We ran one-shot HSE06 on r²SCAN+rVV10 orbitals and geometries on an antipolar o-ZrO2 (201) film (Pbca, freestanding, 5 cation layers thick) (clean slab, indexed to a 10.1 × 5.3 × 5.1 Å bulk cell) (remark: not checked against measurements; it may have no barrier to the lower form; only metastable; the k-mesh can miss a band edge) and found that its depth of the bulk conduction band minimum below the higher of the two surface vacuum levels is 2.16 eV and its Eea relative to the bulk conduction-band edge (face with the lower vacuum energy) is 1.87 eV.
We ran one-shot HSE06 on r²SCAN+rVV10 orbitals and geometries on a free-standing (100) film of 6 cation layers cut from rutile (P42/mnm) TiO2 (at +2% biaxial strain, bare) (remark: not checked against measurements; one-shot gaps come out too wide in this compound; the k-mesh can miss a band edge) and found that its electron affinity from the bulk CBM, averaged over both surfaces is 4.55 eV.
We ran r²SCAN+rVV10 on a free-standing (-101) slab of monoclinic (P21/c) Hf0.5Zr0.5O2 with 8 cation layers (Hf and Zr planes interleaved one by one, at the film's relaxed in-plane lattice constants, as-cut reference areas, both faces bare) (remark: not checked against measurements; the k-mesh can miss a band edge) and found that its electron affinity from the bulk CBM, averaged over both surfaces is 2.58 eV.
We ran one-shot HSE06 on r²SCAN+rVV10 orbitals and geometries on an unsupported (110) slab of rutile SnO2 (space group P42/mnm) containing 4 cation layers (in-plane cell optimized, areas taken as A0 (as cut), no surface passivation) (remark: not checked against measurements; a one-shot gap may be too wide; the k-mesh can miss a band edge) and found that its electron affinity from the bulk CBM, averaged over both surfaces is 6.40 eV.
We ran HSE06 on r²SCAN+rVV10 geometries on a free-standing (101) slab of polar orthorhombic (Pca21) HfO2 with 6 cation layers (polar axis along c, 1×2 supercell, 1 O²⁻ transferred from the negative to the positive surface per 73 Å²) (remark: not checked against measurements; the k-mesh can miss a band edge) and found that its bulk-based EA of the positively polarized surface is 1.68 eV and its electron affinity χ of the negatively poled surface, referenced to the bulk conduction band minimum is 1.37 eV.